Simulation summary

splitting of Si(OH)<sub>2</sub>F–CH<sub>3</sub> (a cluster mimicking low-k organosilica) at the Si–C bond by HF and H<sub>3</sub>O⁺ acting together in water (3 further explicit waters, etchant at 1 mol/L, its parts already together, associative path) was studied in DLPNO-CCSD(T)/CBS//B3LYP-D4 plus ωB97M-V/SMD solvation (remark: this method missed its lab check), where its Gibbs free energy of activation ΔG‡ at 25 °C for the greatest climb from the reactants or any previously reached minimum equals 155.9 kJ mol⁻¹ and its log10 of the pseudo-first-order Eyring rate constant per bond in s⁻¹ at 25 °C and 1 mol/L preassociated etchant equals -14.5. Within r2SCAN-D4/SMD//B3LYP-D4, H<sub>3</sub>PO<sub>4</sub>-mediated Si–O bond hydrolysis in Si(OH)<sub>3</sub>–OSi(OSiH<sub>3</sub>)<sub>3</sub> (SiO<sub>2</sub> cluster model) in water (3 further explicit waters, etchant at 1 mol/L, associative path) (remark: this method missed its lab check) is found to have a Gibbs free energy of activation ΔG‡ at 25 °C for the greatest climb from the reactants or any previously reached minimum of 61.6 kJ mol⁻¹ and a log10 of the pseudo-first-order Eyring rate constant per bond in s⁻¹ at 25 °C and 1 mol/L etchant of 2.0. Within LC-ωPBE-D3(BJ)/SMD//B3LYP-D4, Si–O bond cleavage in SiF<sub>3</sub>-OSi(OH)<sub>3</sub> (a cluster model of SiO<sub>2</sub>) by F⁻ in aqueous solution (1 further explicit water, etchant at 1 mol/L, associative path) (remark: this method missed its lab check; with so few waters the barrier may be far off) is found to have a Gibbs free energy of activation ΔG‡ at 25 °C for the greatest climb from the reactants or any previously reached minimum of 68.8 kJ mol⁻¹ and a log10 of the pseudo-first-order Eyring rate constant per bond in s⁻¹ at 25 °C and 1 mol/L etchant of 0.7. acid hydrolysis of the Si–N bond in the silicon nitride cluster model Si(OH)<sub>3</sub>-NHSiH<sub>3</sub> by H<sub>3</sub>O⁺ in aqueous solution (1 further explicit water, etchant at 1 mol/L, associative path) was studied in ωB97M-V/C-PCM//B3LYP-D4 (remark: this method missed its lab check; with so few waters the barrier may be far off; ωB97M-V's Si-N barriers are far below those from measured etch rates), where its Gibbs free energy of activation ΔG‡ at 25 °C for the greatest climb from the reactants or any previously reached minimum equals 19.7 kJ mol⁻¹ and its log10 of the pseudo-first-order Eyring rate constant per bond in s⁻¹ at 25 °C and 1 mol/L etchant equals 9.3. the OH⁻-induced splitting of the Si–Si linkage in Si(SiH<sub>3</sub>)<sub>2</sub>F-SiH<sub>3</sub> (a molecular model of silicon) in water with N(CH<sub>3</sub>)<sub>4</sub>⁺ present (3 further explicit waters, etchant at 1 mol/L, its parts already together, associative path) was studied in ωB97M-V/SMD//B3LYP-D4 (remark: this method missed its lab check), where its Gibbs free energy of activation ΔG‡ at 25 °C for the greatest climb from the reactants or any previously reached minimum equals 25.6 kJ mol⁻¹ and its log10 of the pseudo-first-order Eyring rate constant per bond in s⁻¹ at 25 °C and 1 mol/L preassociated etchant equals 8.3. OH⁻ attack on a Si(OSiH<sub>3</sub>)F<sub>2</sub>-OSiH<sub>3</sub> cluster representing SiO<sub>2</sub> with Si–O bond rupture in aqueous medium (no further explicit waters, etchant at 1 mol/L, associative path) was studied in DLPNO-CCSD(T)/CBS//B3LYP-D4 plus ωB97M-V/SMD solvation (remark: this method missed its lab check; with so few waters the barrier may be far off), where its Gibbs free energy of activation ΔG‡ at 25 °C for the greatest climb from the reactants or any previously reached minimum equals 69.9 kJ mol⁻¹ and its log10 of the pseudo-first-order Eyring rate constant per bond in s⁻¹ at 25 °C and 1 mol/L etchant equals 0.6. Within ωB97M-V/SMD//B3LYP-D4, the water-mediated scission of the Si–O bond in the silicon model cluster SiH<sub>2</sub>(SiH<sub>3</sub>)–OH in the aqueous phase (3 further explicit waters, in pure water, an alternative to the lowest path found, direct path with no adduct) (remark: this method missed its lab check) is found to have a Gibbs free energy of activation ΔG‡ at 25 °C for the greatest climb from the reactants or any previously reached minimum of 95.9 kJ mol⁻¹. the oxidative attack of aqueous ClO⁻ on the Si–Ge bond of the SiH<sub>2</sub>(OH)–GeH<sub>3</sub> cluster model of SiGe (3 further explicit waters, etchant at 1 mol/L, one-step oxidation) was studied in ωB97M-V/SMD//B3LYP-D4 (remark: this method missed its lab check; only the oxidant's O transfer was searched, and its Cl transfer may be much faster; ωB97M-V's barriers for Ge and SiGe are far above those from measured etch rates), where its Gibbs free energy of activation ΔG‡ at 25 °C for the greatest climb from the reactants or any previously reached minimum equals 33.8 kJ mol⁻¹, its log10 of the pseudo-first-order Eyring rate constant per bond in s⁻¹ at 25 °C and 1 mol/L etchant equals 6.9 and its log_10 of the per-bond second-order Eyring rate constant (M⁻¹ s⁻¹) at 25 °C in the dilute limit equals 6.9. HF<sub>2</sub>⁻-mediated Si–Ge bond breaking with NH<sub>4</sub>⁺ participation in the SiGe model compound SiH<sub>3</sub>-GeH<sub>3</sub> in water (3 further explicit waters, etchant at 1 mol/L, its parts already together, an alternative to the lowest path found, associative path) was studied in ωB97M-V/SMD//B3LYP-D4 (remark: this method missed its lab check; ωB97M-V's barriers for Ge and SiGe are far above those from measured etch rates), where its Gibbs free energy of activation ΔG‡ at 25 °C for the greatest climb from the reactants or any previously reached minimum equals 86.3 kJ mol⁻¹. Within r2SCAN-D4/SMD//B3LYP-D4, the aqueous oxidation of the Si-Si bond of SiF-Si at a corner of a ten-atom cage cut from silicon and capped with H, as on a (111) face (a cluster model of silicon) by peracetic acid with HF (3 further explicit waters, etchant at 1 mol/L, its parts already together, multistep oxidation) (remark: this method missed its lab check) is found to have a Gibbs free energy of activation ΔG‡ at 25 °C for the greatest climb from the reactants or any previously reached minimum of 61.6 kJ mol⁻¹ and a log10 of the pseudo-first-order Eyring rate constant per bond in s⁻¹ at 25 °C and 1 mol/L preassociated etchant of 2.0. NH<sub>2</sub>O⁻ attack in aqueous solution that breaks the Si–Si bond of SiHF-Si on a (100)-type edge of a ten-atom silicon cage passivated with hydrogen (3 further explicit waters, etchant at 1 mol/L, associative path) was studied in ωB97M-V/C-PCM//B3LYP-D4 (remark: this method missed its lab check; another path, with a much lower barrier, may be taken instead), where its Gibbs free energy of activation ΔG‡ at 25 °C for the greatest climb from the reactants or any previously reached minimum equals 52.6 kJ mol⁻¹ and its log10 of the pseudo-first-order Eyring rate constant per bond in s⁻¹ at 25 °C and 1 mol/L etchant equals 3.6. the aqueous cleavage of the Si-O bond of Si(NH2)3-OSiH3 (a cluster model of silicon oxynitride) by HO2⁻ (keeping its O-O bond) (3 further explicit waters, etchant at 1 mol/L, an alternative to the lowest path found, associative path) was studied in PBE0-D3(BJ)/SMD//B3LYP-D4 (remark: this method missed its lab check), where its Gibbs free energy of activation ΔG‡ at 25 °C for the greatest climb from the reactants or any previously reached minimum equals 53.0 kJ mol⁻¹. the breaking of the Si-O bond in a cluster model of SiO<sub>2</sub>, Si(OH)<sub>2</sub>F-OSiH<sub>3</sub>, on reaction with HF in the aqueous phase (2 further explicit waters, etchant at 1 mol/L, associative path) was studied in ωB97M-V/SMD//B3LYP-D4 (remark: this method missed its lab check), where its Gibbs free energy of activation ΔG‡ at 25 °C for the greatest climb from the reactants or any previously reached minimum equals 46.2 kJ mol⁻¹, its log10 of the pseudo-first-order Eyring rate constant per bond in s⁻¹ at 25 °C and 1 mol/L etchant equals 4.7 and its log_10 of the per-bond second-order Eyring rate constant (M⁻¹ s⁻¹) at 25 °C in the dilute limit equals 4.7. HO<sub>2</sub>⁻-mediated Si–H bond oxidation of the Si model cluster Si(SiH<sub>3</sub>)<sub>3</sub>–H in water (2 further explicit waters, etchant at 1 mol/L, multistep oxidation) was studied in ωB97M-V/C-PCM//B3LYP-D4 (remark: this method missed its lab check; probably too high, as this functional overestimates saddles with a long O-O bond), where its Gibbs free energy of activation ΔG‡ at 25 °C for the greatest climb from the reactants or any previously reached minimum equals 88.8 kJ mol⁻¹ and its log10 of the pseudo-first-order Eyring rate constant per bond in s⁻¹ at 25 °C and 1 mol/L etchant equals -2.8. Within r2SCAN-D4/SMD//B3LYP-D4, H<sub>3</sub>PO<sub>4</sub>-induced W–N bond rupture in the oxidized tungsten nitride surface model WO<sub>2</sub>(OH)-NHWO<sub>2</sub>OH under aqueous conditions (3 further explicit waters, etchant at 1 mol/L, a path on which the metal first binds the new group) (remark: this method missed its lab check; the vibrations don't confirm a saddle; the metal has fewer neighbors than in many solids, so may react far more easily than its film; the metal may hold too few waters; ωB97M-V's barriers on metals are below measured ones; forms with a further bridge, which can be much lower, were left out) is found to have a Gibbs free energy of activation ΔG‡ at 25 °C for the greatest climb from the reactants or any previously reached minimum of 27.8 kJ mol⁻¹ and a log10 of the pseudo-first-order Eyring rate constant per bond in s⁻¹ at 25 °C and 1 mol/L etchant of 7.9. Within PBE0-D3(BJ)/SMD//B3LYP-D4, Si(CH<sub>3</sub>)(OH)<sub>2</sub>–OH + H<sub>3</sub>O⁺(aq) (Si–O acid hydrolysis, low-k OSG cluster model) (3 further explicit waters, etchant at 1 mol/L, associative path) (remark: this method missed its lab check; probably too high, as the hydronium must stay beside the bond) is found to have a Gibbs free energy of activation ΔG‡ at 25 °C for the greatest climb from the reactants or any previously reached minimum of 80.5 kJ mol⁻¹ and a log10 of the pseudo-first-order Eyring rate constant per bond in s⁻¹ at 25 °C and 1 mol/L etchant of -1.3.